First-principles data

Q: What does PET-OMat-S (machine-learned potential) give for ScGaGeTe (space group P2/m) (1 + 1 superlattice)?
A: The formation energy is -0.44 eV/atom.

Q: What does DFT (PBEsol) give for Cu2InGaO4 (space group R-3m) (2 + 2 superlattice)?
A: The electron effective mass is 0.50 m_e.

Task: estimate the PET-OMat-S (machine-learned potential) result for copper thallium indium selenide (Cu2TlInSe4) (space group P2221, orthorhombic) (superlattice, 2/2 stacking).
Answer: bulk modulus 50 GPa

Q: What does DFT (PBEsol) give for Zn2InGaP2O2 (space group Pm) (2 + 2 superlattice)?
A: The density of states within about 0.4 eV of the Fermi level is 0.113 states/eV per atom.

Q: What does DFT (r2SCAN) give for TiNbIr2SiGe (space group P-6m2) (2 + 2 superlattice)?
A: The volume is 14.9 Å³/atom.

Q: What does DFT (r2SCAN) give for calcium magnesium nitride (Ca3MgN) (space group Pm-3m, cubic)?
A: The volume is 25.0 Å³/atom.

Task: estimate the DFT (PBEsol) result for the V-Ru-Pt compound V2RuPt (space group Pmmm, orthorhombic) (superlattice, 1/1 stacking).
Answer: formation energy -0.35 eV/atom

Q: What does TPSS give for thallium indium antimonide (TlInSb4) (space group P6/mmm, hexagonal) (superlattice, 1/1 stacking)?
A: The density of states within about 0.4 eV of the Fermi level is 0.465 states/eV per atom.